First-principles data

GeSi3O8 (C2) | PBEsol | calculated largest spacing between adjacent energy levels near the Fermi level: 4.644 eV | calculated energy gap between occupied and unoccupied states: 4.644 eV
fcc elemental ruthenium, (1 1 1)-oriented surface, thickness t = 8.7 Å | PBE (remark: doubtful: it includes the strain energy of another functional's geometry) | surface energy per unit area: 2.48 J/m^2
TaNb4N5 (P-6m2), neutral Ta vacancy, 40-atom cell, from the pure elements | PET-MAD-S 1.6 (machine-learned potential) | formation energy E$_{f}$: 3.09 eV
Be$_{4}$Mg$_{2}$N$_{3}$P (Cm, No. 8) | PBEsol | ΔH$_{f}$: -0.80 eV/atom
CdHg$_{3}$S$_{3}$Se$_{3}$Zn$_{2}$ (P31m, No. 157), (10$\bar{1}$0)-oriented surface, thickness t = 12.4 Å | PBEsol | calculated band gap: 0.99 eV
ordered Sc$_{0.8}$Al$_{0.1}$In$_{0.1}$N (P4/m, No. 83) | MACE-MPA-0 (machine-learned potential) | Hill shear modulus: 145.7 GPa | modulus of elasticity (Hill average): 351.7 GPa | maximum zone-centre vibrational frequency of the computational cell: 603.2 cm^-1 | enthalpy of mixing ΔH$_{mix}$ from the I4/m end members Sc$_{4}$InN$_{5}$ and Sc$_{4}$AlN$_{5}$: 7.488 meV atom⁻¹ | polycrystalline Poisson's ratio ν (Hill average): 0.207 | polycrystalline longitudinal sound velocity: 9.148 km/s
Ir3Pt (Cmmm), Au substituting for Pt, 1 in 8 | PBE | density of states within about 0.4 eV of the Fermi energy: 1.237 states/eV per atom
RuPd4AlI2 (I4/mmm) | rev-vdW-DF2 | density of states within about 0.2 eV of the Fermi energy: 0.777 states/eV per atom
ordered Na$_{0.5}$Li$_{0.5}$NbBr$_{6}$ (Pc, No. 7) | PBE+D3(BJ) | mean spacing of neighbouring layers: 9.874 Å
ordered GaSb$_{0.6}$P$_{0.2}$As$_{0.2}$ (P1, No. 1) | PBE | average volume per atom: 26.6 Å³/atom
Cd$_{2}$FN (R$\bar{3}$m, No. 166), (11$\bar{2}$0)-oriented surface, thickness t = 3.5 Å | AM05 | density of states within about 0.2 eV of the Fermi energy: 0.361 states/eV per atom
NiCoPd (P3m1), (11-20) surface, 5.3 Å film | PBE | surface energy per unit area: 1.79 J/m^2
O$_{4}$TiV (Cmmm, No. 65) | PBE | unit-cell edge length a: 6.518 Å | b-axis lattice constant: 6.578 Å | unit-cell edge length c: 2.906 Å | mass per unit volume: 4.340 g/cm^3 | nearest-neighbor distance averaged over all atoms: 1.937 Å | average nearest-neighbor distance around V (CN = 6): 1.940 Å
S$_{4}$Se$_{5}$ (P1, No. 1) | PBE+D3 (remark: doubtful: it includes the strain energy of another functional's geometry) | ΔE$_{mix}$ vs. P3221 Se and P3221 S: 44.33 meV atom⁻¹
Hf3NbS8, sheet | PBE | maximum zone-centre vibrational frequency of the computational cell: 365.7 cm^-1
BGaP$_{2}$ (P$\bar{4}$m2, No. 115), (1 0 0)-oriented surface, thickness t = 15.8 Å | PBE (remark: doubtful: the gap is so narrow that the bands may be crossed or inverted) | calculated band gap: 0.07 eV
AuBe5-type Ni$_{5}$Zr, neutral nickel vacancy (16-fold site), supercell of 24 atoms | LDA (remark: doubtful) | density of states within about 0.4 eV of the Fermi energy: 1.137 states/eV per atom
ordered Ga$_{0.8}$Al$_{0.2}$Sb (Cm, No. 8), neutral antimony vacancy (site 5 of 5), supercell of 30 atoms | PBE (remark: doubtful: the moment doesn't fit the electron count, so bands are partly filled on this k-mesh) | total magnetization of the cell: 0.556 μ_B | maximum spin magnetic moment on a single atom: 0.037 μ_B
Ag$_{2}$I$_{3}$Rb (Cmcm, No. 63) | PBEsol | calculated band gap: 2.09 eV
stage-1 C$_{6}$Li, (10$\bar{1}$0)-oriented surface, thickness t = 7.5 Å | PBE | workfunction: 5.52 eV
MoSSe (P$\bar{3}$m1, No. 164), two-dimensional (2D) nanosheet, 3 monolayers | PBE+D3(BJ) | cleavage energy E$_{cl}$: 0.56 J/m^2
chalcopyrite CGSe (I$\bar{4}$2d, No. 122), magnesium substitutional on copper, -1.6% (001) epitaxial strain, dopant fraction 1/8 | PET-OMat-S (machine-learned potential) | substitutional energy: -0.97 eV
zinc tin diarsenide (P$\bar{4}$m2, No. 115), bismuth substitutional on zinc, 1 of 8 replaced | PBE+D3(BJ) (remark: doubtful: it includes the strain energy of another functional's geometry) | substitutional energy: 1.96 eV
GeO$_{8}$Sn$_{2}$Zr (I$\bar{4}$, No. 82) | MACE-MPA-0+D3(BJ) (machine-learned potential) (remark: doubtful: the cell and its end members may not have kept one structure) | enthalpy of mixing ΔH$_{mix}$ from the I$\bar{4}$2m end members Zr$_{3}$GeO$_{8}$ and Sn$_{3}$GeO$_{8}$: 13.45 meV atom⁻¹